{"formula": "BaMgSn2Se6", "sg": "P-1", "xc": "r2SCAN", "formation energy [eV/atom]": -1.0}
{"formula": "NbMn2", "sg": "I4/mmm", "case": "(112) surface", "xc": "r²SCAN+rVV10", "surface energy [J/m2]": 2.5}